First-principles data

BaH₈PdPtSr (Cm, No. 8) by r2SCAN meta-GGA → average high-frequency dielectric constant 4.700, static refractive index n(0) averaged over directions 2.168
AuGaSe₂ (I4̄2m, No. 121) by DFT (PBEsol) → average high-frequency dielectric constant 8.291, static refractive index n(0) averaged over directions 2.879
Cs2ZrBr3Cl3 (P1) by r2SCAN meta-GGA → average high-frequency dielectric constant 3.089, static refractive index n(0) averaged over directions 1.758
AgAl₂CuS₄ (I4̄2m, No. 121) by SOGGA11 (remark: doubtful) → average high-frequency dielectric constant 6.679, static refractive index n(0) averaged over directions 2.584
CuH₃Sr (Cmc2₁, No. 36), at 5 GPa by DFT (PBEsol) (remark: doubtful) → average high-frequency dielectric constant 6.997, static refractive index n(0) averaged over directions 2.645
As₃F₄O₄P (P1, No. 1) by r²SCAN+D3(BJ) → average high-frequency dielectric constant 2.830, static refractive index n(0) averaged over directions 1.682
FrLaO₂ (P6₃/mmc, No. 194), with the lattice vectors of FrYO₂ by SG4 → average high-frequency dielectric constant 4.652, static refractive index n(0) averaged over directions 2.157, extraordinary minus ordinary refractive index -0.076
AsO₃Y (R3m, No. 160) by r2SCAN meta-GGA → average high-frequency dielectric constant 3.227, static refractive index n(0) averaged over directions 1.796, extraordinary minus ordinary refractive index -0.080
Cs2Au2HfSe3S (P1), on the lattice of Cs2Ag2HfSe3S by r2SCAN meta-GGA → average high-frequency dielectric constant 5.384, static refractive index n(0) averaged over directions 2.320
Au₃S₄TiTl (P4̄3m, No. 215) by r2SCAN meta-GGA → average high-frequency dielectric constant 7.832, static refractive index n(0) averaged over directions 2.799, extraordinary minus ordinary refractive index 0.000
CdGa₄O₈Zn (C2/m, No. 12), +3.6% [001]/[010] shear strain by DFT (PBEsol) (remark: doubtful) → average high-frequency dielectric constant 4.713, static refractive index n(0) averaged over directions 2.171
Ge₂HfN₄ (I4̄2d, No. 122) by r2SCAN meta-GGA → average high-frequency dielectric constant 6.520, static refractive index n(0) averaged over directions 2.553
In₂S₃ (C2/m, No. 12), ε_biax = +3% in the (001) plane by r2SCAN meta-GGA → average high-frequency dielectric constant 6.995, static refractive index n(0) averaged over directions 2.645 [experiment: In2S3 (γ, P-3m1): refractive index 3.06 (300 K, As-doped); unstrained In2S3 (I41/amd): electronic permittivity 6.5]
AuO₂Sr (C2/m, No. 12) by r2SCAN meta-GGA → average high-frequency dielectric constant 5.789, static refractive index n(0) averaged over directions 2.406
Br₂CaHg (R3̄m, No. 166) by r2SCAN meta-GGA → average high-frequency dielectric constant 2.871, static refractive index n(0) averaged over directions 1.694, extraordinary minus ordinary refractive index -0.109
BrI₃Rb₂Sn (Immm, No. 71), with the lattice vectors of Cs₂SnBrI₃ by HLE16 (remark: doubtful) → average high-frequency dielectric constant 3.736, static refractive index n(0) averaged over directions 1.933